Computed values

crystal, symmetry, system, method, remark, E_surf [J m⁻²]
VPt4Pd2, C2/m, "(100) surface, 8.6 Å film", optB86b-vdW, doubtful: it includes the strain energy of another functional's geometry, 2.35
CsMgI3, P63/mmc, "(10-10) surface, 21.1 Å film", LDA, doubtful: it includes the strain energy of another functional's geometry, 0.09
YCoGe₂(001) surface, Cmcm, film thickness 6.1 Å, HSE06, doubtful: it includes the strain energy of another functional's geometry, 1.31
BaLa₂SnO₆(001) surface, P2₁/c, film thickness 13.1 Å, PBEsol, -, 1.17
distrontium silicate(001) surface, Fddd, film thickness 16.1 Å, rigid-ion Morse (force field), -, 0.82
K2NiO2, I4/mmm, "(110) surface, 8.3 Å film", r2SCAN, -, 0.24
Sn₃Se₄(001) surface, C2/m, film thickness 6.2 Å, PBEsol, -, 0.52
CrRh5, P-62m, "(10-10) surface, 16.0 Å film", PBEsol, -, 3.12